[the study of adsorption in HSE06+D4 (starting from r2SCAN+rVV10's structures)] orthorhombic TlIn₇P₈(010) slab (space group Fmm2) (remark: on one of two sides that nearly tie): adsorption energy ΔE_O calculated with HSE06+D4 = 0.92 eV, adsorption energy ΔE_S calculated with HSE06+D4 = -0.28 eV, HSE06+D4 adsorption energy difference (O minus S) = 1.20 eV
[the study of adsorption in HSE06+D4 (starting from r2SCAN's structures)] Sc2Ta3Hg2C4 (space group R-3m), (0001) surface: adsorption energy ΔE_O calculated with HSE06+D4 = 1.89 eV
[the study of adsorption in HSE06+D4 (starting from r2SCAN's structures)] trigonal InAl₄(0001) slab (space group P-3): adsorption energy ΔE_O calculated with HSE06+D4 = 0.67 eV
[the study of adsorption in HSE06+D4 (starting from r2SCAN's structures)] monoclinic Ba₂Sr₄C₉(001) slab (space group C2/m): adsorption energy ΔE_O calculated with HSE06+D4 = -0.40 eV
[the study of adsorption in HSE06+D4 (starting from r2SCAN+rVV10's structures)] orthorhombic Ba₃AlAs₃(001) slab (space group Cmce): adsorption energy ΔE_O calculated with HSE06+D4 = 0.17 eV
[the study of adsorption in HSE06+D4 (starting from r2SCAN's structures)] orthorhombic yttrium(III) telluride(010) slab (space group Fddd): adsorption energy ΔE_O calculated with HSE06+D4 = 0.38 eV, adsorption energy ΔE_S calculated with HSE06+D4 = -0.47 eV, HSE06+D4 adsorption energy difference (O minus S) = 0.85 eV
[the study of adsorption in HSE06+D4 (starting from r2SCAN's structures)] tetragonal YHfAu₅(001) slab (space group P4/nmm): adsorption energy ΔE_O calculated with HSE06+D4 = 2.69 eV
[the study of adsorption in HSE06+D4 (starting from r2SCAN's structures)] orthorhombic YHf₂Au₇(100) slab (space group Pmmn): adsorption energy ΔE_O calculated with HSE06+D4 = -0.66 eV
[the study of adsorption in HSE06+D4 (starting from r2SCAN's structures)] orthorhombic YPbSnGe(010) slab (space group Cmcm): adsorption energy ΔE_O calculated with HSE06+D4 = 1.35 eV, N₂ adsorption energy (HSE06+D4) = -0.05 eV, ΔΔE_ads(O − N₂) with the D4-corrected HSE06 hybrid functional = 1.40 eV
[the study of adsorption in HSE06+D4 (starting from r2SCAN+rVV10's structures)] Ag2ZnSnS4 (space group Pc), (010) surface: adsorption energy ΔE_O calculated with HSE06+D4 = 2.37 eV, adsorption energy ΔE_S calculated with HSE06+D4 = 0.85 eV, HSE06+D4 adsorption energy difference (O minus S) = 1.52 eV
[the study of adsorption in HSE06+D4 (starting from r2SCAN's structures)] Ta16CuGe4C8Se8 (space group P63/mmc), (0001) surface: adsorption energy ΔE_O calculated with HSE06+D4 = 2.83 eV
[the study of adsorption in HSE06+D4 (starting from r2SCAN's structures)] rhombohedral AgAl₄(0001) slab (space group R-3m): adsorption energy ΔE_O calculated with HSE06+D4 = -2.09 eV
[the study of adsorption in HSE06+D4 (starting from r2SCAN's structures)] V16Cd8C11 (space group P2/m), (001) surface: adsorption energy ΔE_O calculated with HSE06+D4 = 1.63 eV
[the study of adsorption in HSE06+D4 (starting from r2SCAN+rVV10's structures)] NaCl-type barium polonide(100) slab: adsorption energy ΔE_O calculated with HSE06+D4 = 1.44 eV, adsorption energy ΔE_S calculated with HSE06+D4 = 0.14 eV, HSE06+D4 adsorption energy difference (O minus S) = 1.30 eV
[the study of adsorption in HSE06+D4 (starting from r2SCAN's structures)] trigonal Ti₄Ta₃Hg₂B₁₂(0001) slab (space group P-3m1): adsorption energy ΔE_O calculated with HSE06+D4 = 2.17 eV
[the study of adsorption in HSE06+D4 (starting from r2SCAN's structures)] monoclinic Mg₂Zr₃N₅(10-3) slab (space group C2/m): adsorption energy ΔE_O calculated with HSE06+D4 = -0.83 eV